r2SCAN gives hafnium aluminum oxynitride glass (Al/(Hf+Al) = 0.09, N/(N+O) = 0.23) (remark: a learned potential made the glass) a static dielectric constant of 20.5.
r2SCAN gives amorphous Sn62In24Zr14 oxide (remark: a learned potential made the glass) a static dielectric constant of 16.4.